First-principles data

VMoS4 in C2/m, No. 12 by rVV10 → computed VBM–CBM gap 0.00 eV
WMoSe3Te in P3m1 by PBE+D3(BJ) → computed minimum direct energy gap 1.000 eV
8H-SiC in P63mc, +0.75% biaxial strain in the (0001) plane by PBE → strain along the (0001) plane normal -0.150 %
PtPdSi in F-43m, No. 216 by PBE → lattice parameter along the a axis 5.739 Å, D_calc 11.58 g/cm³, average nearest-neighbour interatomic distance 2.485 Å, minimum distance from Pd to its nearest neighbors 2.485 Å, maximum distance from Pd to its first-shell neighbors 2.485 Å